DFT results

Q: What does ωB97M-V//ωB97X-D3(BJ) give for the gas-phase dissociative electron attachment e⁻ + SnCl2(OEt) → SnCl(OEt)⁻ + Cl (remark: not checked against measurements)?
A: The Eth (thermochemical, 0 K) is 0.73 eV.

Task: estimate the r2SCAN-D4//ωB97X-D3(BJ) result for the gas-phase dissociative ionization e⁻ + Ti(vinyl)4 → Ti(vinyl)3 + C2H3⁺ + 2 e⁻ (remark: not checked against measurements).
Answer: Eth (thermochemical, 0 K) 11.30 eV

Q: What does r2SCAN-D4//ωB97X-D3(BJ) give for the electron-induced loss of a singly charged chlorine cation from gas-phase MoCl(CO) leaving neutral Mo(CO) and 2 free electrons (remark: not checked against measurements)?
A: The Eth (thermochemical, 0 K) is 17.83 eV.

Q: What does r2SCAN-D4//ωB97X-D3(BJ) give for the gas-phase dissociative electron attachment e⁻ + Zr(MeCp)Me(OMe) → Zr(MeCp)Me⁻ + OCH3 (remark: not checked against measurements; a ground state's spin is unsure)?
A: The Eth (thermochemical, 0 K) is 4.35 eV.

Q: What does ωB97M-V//ωB97X-D3(BJ) give for the electron-induced loss of a singly charged chlorine cation from gas-phase SbCl3(PH3) leaving neutral SbCl2(PH3) and 2 free electrons (remark: not checked against measurements)?
A: The Eth (thermochemical, 0 K) is 16.35 eV.

Q: What does CCSD(T)//ωB97X-D3(BJ) give for the gas-phase dissociative ionization e⁻ + TeH(tBu) → TeH⁺ + tBu + 2 e⁻ (remark: not checked against measurements)?
A: The Eth (thermochemical, 0 K) is 11.03 eV.

Q: What does CCSD(T)//ωB97X-D3(BJ) give for the gas-phase dissociative ionization e⁻ + TeMe(SiH3) → TeMe + SiH3⁺ + 2 e⁻ (remark: not checked against measurements)?
A: The Eth (thermochemical, 0 K) is 10.65 eV.

Task: estimate the ωB97M-V//ωB97X-D3(BJ) result for the gas-phase dissociative ionization e⁻ + InMe(OMe) → In(OMe)⁺ + CH3 + 2 e⁻ (remark: not checked against measurements).
Answer: Eth (thermochemical, 0 K) 8.91 eV

Q: What does ωB97M-V//ωB97X-D3(BJ) give for the gas-phase dissociative ionization e⁻ + AlH2(NMe2) → AlH(NMe2) + H⁺ + 2 e⁻ (remark: not checked against measurements)?
A: The Eth (thermochemical, 0 K) is 17.19 eV.

Q: What does r2SCAN-D4//ωB97X-D3(BJ) give for the gas-phase ion-pair formation e⁻ + AlCl2(hfac) → AlCl2⁺ + hfac⁻ + e⁻ (hfac: hexafluoroacetylacetonato) (remark: not checked against measurements)?
A: The Eth (thermochemical, 0 K) is 9.74 eV.

Q: What does PBE0-D3(BJ)//ωB97X-D3(BJ) give for the gas-phase dissociative electron attachment e⁻ + NiF(OH) → NiF + OH⁻ (remark: not checked against measurements)?
A: The Eth (thermochemical, 0 K) is 2.57 eV.

Task: estimate the ωB97M-V//ωB97X-D3(BJ) result for the gas-phase dissociative ionization e⁻ + HfCpF3 → HfCpF2⁺ + F + 2 e⁻ (remark: not checked against measurements).
Answer: Eth (thermochemical, 0 K) 13.44 eV

Task: estimate the PBE0-D3(BJ)//ωB97X-D3(BJ) result for the gas-phase ion-pair formation e⁻ + SeH(OMe) → SeH⁻ + OCH3⁺ (rearranged) + e⁻ (remark: not checked against measurements).
Answer: Eth (thermochemical, 0 K) 7.29 eV

Task: estimate the PBE0-D3(BJ)//ωB97X-D3(BJ) result for the gas-phase ion-pair formation e⁻ + SiCpH → SiH⁺ + Cp⁻ + e⁻ (remark: not checked against measurements).
Answer: Eth (thermochemical, 0 K) 9.47 eV

Task: estimate the PBE0-D3(BJ)//ωB97X-D3(BJ) result for the gas-phase dissociative electron attachment e⁻ + SiMe(CF3) → Si(CF3)⁻ + CH3 (remark: not checked against measurements).
Answer: Eth (thermochemical, 0 K) 1.24 eV

Q: What does CCSD(T)//ωB97X-D3(BJ) give for the electron-induced dipolar dissociation of gaseous CH2I into H⁻ and CHI⁺ (remark: not checked against measurements)?
A: The Eth (thermochemical, 0 K) is 12.19 eV.